[r²SCAN+rVV10] trigonal Ba3RuCu2O9 (space group P-3m1, No. 164), neutral vacancy on the O sublattice (next to 1 Cu and 1 Ru), supercell size: 30 atoms: electronic density of states near the Fermi level (within about 0.4 eV) = 0.331 states/eV per atom, maximum local spin moment = 1.331 Bohr magnetons
[r2SCAN] AgAu3Hg4Se4 (space group P-1) (remark: doubtful: it relaxed to a cell whose proportions differ from the given one's by over 8%): volume = 27.1 Å3/atom
[r2SCAN] tetragonal Ta6Mo (space group I4/mmm, No. 139), (101) surface plane, 9.6 Å thick: surface formation energy = 2.92 J/m2
[HSE06] orthorhombic VW2GeSi5 (space group Fmm2, No. 42), (100) surface plane, 6.8 Å thick: calculated energy band gap = 0.00 eV